{"compound": "clean Si(001)-2×1, with its top layer of As", "system": "neutral P atom on Si's site, 2.36 nm² cell", "method": "r2SCAN+rVV10", "remark": "this method missed its lab check", "segregation energy from layer 9 to layer 2, negative if favorable [eV]": 0.36, "energy of the atom in the third layer between the dimer rows relative to the ninth layer [eV]": 0.30, "E_seg, 9th → 3rd layer, under a dimer row (negative if favorable) [eV]": -0.23, "segregation energy from layer 9 to layer 4 (between dimer rows), negative if favorable [eV]": 0.20, "E_seg, 9th → 4th layer, under a dimer row (negative if favorable) [eV]": -0.13, "ΔE(9→6), negative when favorable [eV]": 0.01}
{"compound": "clean Sb-terminated Si(001)-(2×1)", "system": "neutral Sb atom on Si's site, A = 2.36 nm² per surface cell", "method": "RPBE//r2SCAN+rVV10", "remark": "r2SCAN+rVV10 missed its lab check", "segregation energy from layer 9 to layer 2, negative if favorable [eV]": -0.23, "energy of the atom in the third layer between the dimer rows relative to the ninth layer [eV]": -0.06, "segregation energy from layer 9 to layer 4 (between dimer rows), negative if favorable [eV]": -0.07, "E_seg, 9th → 4th layer, under a dimer row (negative if favorable) [eV]": 0.08, "ΔE(9→6), negative when favorable [eV]": -0.01}
{"compound": "clean Ge-terminated Si(001)-(2×1)", "system": "neutral C atom on Si's site, A = 2.36 nm² per surface cell", "method": "HSE06-D3(BJ)//r2SCAN+rVV10", "remark": "r2SCAN+rVV10 missed its lab check", "segregation energy from layer 9 to layer 2, negative if favorable [eV]": -0.06, "energy of the atom in the third layer between the dimer rows relative to the ninth layer [eV]": 0.21, "E_seg, 9th → 3rd layer, under a dimer row (negative if favorable) [eV]": -0.58, "segregation energy from layer 9 to layer 4 (between dimer rows), negative if favorable [eV]": 0.17, "E_seg, 9th → 4th layer, under a dimer row (negative if favorable) [eV]": -0.57, "ΔE(9→6), negative when favorable [eV]": -0.06}
{"compound": "clean Ge-terminated Si(001)-(2×1)", "system": "neutral Ge atom on Si's site, A = 2.36 nm² per surface cell", "method": "HSE06-D3(BJ)//r2SCAN+rVV10", "remark": "r2SCAN+rVV10 missed its lab check", "segregation energy from layer 9 to layer 2, negative if favorable [eV]": -0.06, "energy of the atom in the third layer between the dimer rows relative to the ninth layer [eV]": -0.03, "E_seg, 9th → 3rd layer, under a dimer row (negative if favorable) [eV]": 0.03, "segregation energy from layer 9 to layer 4 (between dimer rows), negative if favorable [eV]": -0.03, "E_seg, 9th → 4th layer, under a dimer row (negative if favorable) [eV]": 0.02, "ΔE(9→6), negative when favorable [eV]": 0.00}